When substitutional Ti on the Hf site complexed with substitutional Sc on the Hf site in HfZrO4 (Pc) (ordered alloy phase) is calculated with PBE0, the charge-state transition level (0/-) referenced to the VBM is 1.16 eV, the charge-state transition level (-/2-) referenced to the VBM is 4.28 eV and the charge-state transition level (2-/3-) referenced to the VBM is 5.62 eV.
We ran r2SCAN with HSE06 band edges on Li vacancy in Li8N2Te (I41md) (site 16c at 0.19 0.25 0.55) (remark: further charges may be stable) and found that its charge-state transition level (0/-) referenced to the VBM is 0.65 eV and its charge-state transition level (0/-) under the CBM is 2.74 eV.
When substitutional Ni on the Mg site in MgCd2Te3 (Cc) is calculated with r2SCAN+rVV10 with HSE06 band edges, the charge-state transition level (+/0) referenced to the VBM is 0.18 eV, the charge-state transition level (+/0) under the CBM is 1.97 eV, the charge-state transition level (0/-) referenced to the VBM is 1.46 eV and the charge-state transition level (0/-) under the CBM is 0.69 eV.
We ran r2SCAN with HSE06 band edges on a vacant O site in Ba3MgSb2O9 (P63/mmc) (6h position, fractional coordinates 0.52, 0.04, 0.25) and found that its charge-state transition level (-/2-) referenced to the VBM is 4.13 eV and its charge-state transition level (-/2-) under the CBM is 0.69 eV.
We ran r2SCAN with HSE06 band edges on substitutional Li on the Cd site in CdZnS2 (Pmc21) and found that its charge-state transition level (+/0) referenced to the VBM is 0.07 eV, its charge-state transition level (+/0) under the CBM is 2.55 eV, its charge-state transition level (0/-) referenced to the VBM is 0.25 eV and its charge-state transition level (0/-) under the CBM is 2.37 eV.
When a vacant S site in Cs3Pr2PmS6 (C2/m) (lattice site 4i, frac. coords [0.23, 0, 0.69]) is calculated with DD-RSH-CAM (remark: further charges may be stable; 4f levels left out), the charge-state transition level (2+/+) referenced to the VBM is 2.73 eV and the charge-state transition level (2+/+) under the CBM is 0.97 eV.
We ran r2SCAN with HSE06 band edges on a vacant O site in Na2Ba2UO2S4 (P-1) (remark: further charges may be stable) and found that its charge-state transition level (2+/+) referenced to the VBM is 0.46 eV, its charge-state transition level (2+/+) under the CBM is 2.09 eV, its charge-state transition level (+/0) referenced to the VBM is 1.48 eV and its charge-state transition level (+/0) under the CBM is 1.08 eV.
When Li on Zn's site in ZnTaO3F (P-1) is calculated with r2SCAN with HSE06 band edges (remark: further charges may be stable), the charge-state transition level (0/-) referenced to the VBM is 1.23 eV and the charge-state transition level (0/-) under the CBM is 4.74 eV.